Calculated properties

1. HfO2 [Pca21], Y on Hf's site next to Y on Hf's site, charge -1, spin 1/2, about C1 symmetry, nucleus: O with 2 Hf at 2.05 to 2.09 Å and 2 Y at 2.19 to 3.02 Å, 2.67 Å from the atom with the most spin: r2SCAN on HSE06 geometries (remark: this charge is never the stable one; the electron may be partly the host's own) oxygen-17 quadrupole coupling constant (QCC) 1.77 MHz, spin-up minus spin-down electron count in the atom's Voronoi cell 0.073 electrons